Computed values

| crystal | symmetry | theory | result |
|---|---|---|---|
| CsKFe2Cl8 | #12 | r2SCAN+U+rVV10 | K NQCC (absolute value) 2.53 MHz; highest K NQR frequency 1.29 MHz; principal component of the electric field gradient at the iron site -1.65 ×10²¹ V/m²; quadrupole asymmetry parameter for iron 0.45 |
| C18H12CuIN6S2 | P-1 | r2SCAN+rVV10 | I NQCC (absolute value) 452 MHz; highest I NQR frequency 128 MHz |
| Ni9Zn2Sb | #123 | r2SCAN | Sb NQCC (absolute value) 53.2 MHz; highest Sb NQR frequency 16.0 MHz |
| In2ThCl6 | #14 | r2SCAN+rVV10 | Th NQCC (absolute value) 402 MHz; highest Th NQR frequency 115 MHz |
| Y6ZnSe3S2 | #12 | r2SCAN | S NQCC (absolute value) 0.894 MHz; highest S NQR frequency 0.450 MHz |
| Sr2YBiO6 | #148 | r2SCAN | O NQCC (absolute value) 4.97 MHz; highest O NQR frequency 1.47 MHz |
| Zr2Pt2GaSb | I-42d | r2SCAN | Ga NQCC (absolute value) 2.61 MHz; highest Ga NQR frequency 1.31 MHz; principal component of the electric field gradient at the antimony site 1.61 ×10²¹ V/m²; quadrupole asymmetry parameter for antimony 0.00; Sb NQCC (absolute value) 21.1 MHz; highest Sb NQR frequency 6.33 MHz |
| TlPbMnCl5 | #15 | r2SCAN+U+rVV10 | Mn NQCC (absolute value) 13.9 MHz; highest Mn NQR frequency 3.68 MHz |
| Sr3In2Al2 | #71 | r2SCAN | Al NQCC (absolute value) 5.86 MHz; highest Al NQR frequency 1.74 MHz |
| Sc8InS4 | #87 | r2SCAN | S NQCC (absolute value) 1.88 MHz; highest S NQR frequency 0.945 MHz |
| KCu2AsBr6 | #148 | r2SCAN+rVV10 | Cu NQCC (absolute value) 46.0 MHz; highest Cu NQR frequency 23.0 MHz; principal component of the electric field gradient at the arsenic site -0.70 ×10²¹ V/m²; quadrupole asymmetry parameter for arsenic 0.00; As NQCC (absolute value) 5.23 MHz; highest As NQR frequency 2.61 MHz |
| Li2NiO2 | #164 | r2SCAN+U | Ni NQCC (absolute value) 1.03 MHz; highest Ni NQR frequency 0.517 MHz; principal component of the electric field gradient at the oxygen site -0.27 ×10²¹ V/m²; quadrupole asymmetry parameter for oxygen 0.00; O NQCC (absolute value) 0.167 MHz; highest O NQR frequency 0.050 MHz |
| Rh2AgB | #166 | r2SCAN | B NQCC (absolute value) 0.377 MHz; highest B NQR frequency 0.189 MHz |
| BaZnTe2O7 | Ama2 | r2SCAN | Zn NQCC (absolute value) 16.4 MHz; highest Zn NQR frequency 4.88 MHz |
| HfPdCu | #129 | r2SCAN | Pd NQCC (absolute value) 158 MHz; highest Pd NQR frequency 47.4 MHz; principal component of the electric field gradient at the copper site -0.82 ×10²¹ V/m²; quadrupole asymmetry parameter for copper 0.00; Cu NQCC (absolute value) 4.39 MHz; highest Cu NQR frequency 2.19 MHz |
| Sc4Zr | I4/m | r2SCAN | Zr NQCC (absolute value) 5.49 MHz; highest Zr NQR frequency 1.65 MHz |